crystal & space group & case & functional & remark & result \\
\hline
CsIO3 & R3m & - & r2SCAN & - & shear modulus 14 GPa; Young's modulus 36 GPa \\
SnIn22ZnO32 & P-42m & wavelength: 555, thickness: 200 & PBEsol, from the optical spectrum & - & plasma energy of the free electrons 2.43 eV \\
Ba4Bi2Te & I-42d & temperature: 300 & r2SCAN+rVV10 & - & lattice thermal conductivity in its best direction at 300 K by the Boltzmann equation in r2SCAN 1.04 W/(m K); mean lattice thermal conductivity with one isotope of each element at 300 K by the Boltzmann equation in r2SCAN 1.00 W/(m K); share of the heat-carrying phonons' scattering that is by four-phonon collisions at 300 K by the Boltzmann equation in r2SCAN 11.7 %; free path beyond which half of the heat is carried at 300 K by the Boltzmann equation in r2SCAN 11.7 nm; lattice thermal conductivity along a at 300 K by the Boltzmann equation in r2SCAN 0.98 W/(m K); lattice thermal conductivity along b at 300 K by the Boltzmann equation in r2SCAN 0.98 W/(m K) \\
ZnPbO2 & Pbca & temperature: 300 & r2SCAN & - & mean lattice thermal conductivity with one isotope of each element at 300 K by the Boltzmann equation in r2SCAN 0.92 W/(m K); share of the heat-carrying phonons' scattering that is by four-phonon collisions at 300 K by the Boltzmann equation in r2SCAN 24.1 %; free path beyond which half of the heat is carried at 300 K by the Boltzmann equation in r2SCAN 16.8 nm \\
(0001) CrN2 surface & P63/mmc & nonmagnetic calculation & r2SCAN & may be polar & surface energy 2.91 J/m² \\
HgAsP & P41212 & - & HSE06 & - & calculated band gap 1.32 eV \\
Nb2LaSrO3N3 & Pm & - & HSE06 & - & energy of formation -2.16 eV per atom \\
GaInNa2Ge4 & Cc & - & r2SCAN & - & net moment 0.00 μB per atom \\
B1 MgTe & - & temperature: 300 & Boltzmann equation in r2SCAN+rVV10 & - & mean lattice thermal conductivity at 300 K by the Boltzmann equation in r2SCAN 5.09 W/(m K); lattice thermal conductivity in its worst direction at 300 K by the Boltzmann equation in r2SCAN 5.09 W/(m K); ratio of the best direction's lattice thermal conductivity to the worst's at 300 K by the Boltzmann equation in r2SCAN 1.00; mean width of the phonons, as a share of their frequency, at 300 K by the Boltzmann equation in r2SCAN 7.10 %; share of the lattice thermal conductivity that is tunnelling between modes at 300 K by the Boltzmann equation in r2SCAN 2.00 % \\
Sn2ZrO6 & Pnnm & - & DD-r2SCANH with spin-orbit coupling & - & calculated band gap 4.66 eV \\
Al3O3N & P63/m & - & r2SCAN & - & mean linear thermal expansion at 300 K in the full quasi-harmonic approximation by r2SCAN 1.1 10⁻⁶/K; share of the positive part of the expansion at 300 K that modes with a negative Grüneisen parameter cancel, by r2SCAN 56 % \\
Al2Ga3Ni8Mn2Si & P4mm & - & r2SCAN, with independent particles & - & film's extinction coefficient k at 193 nm 2.10; film's refractive index n at 193 nm 2.15; thickness for an optical density of 3 at 193 nm 50 nm \\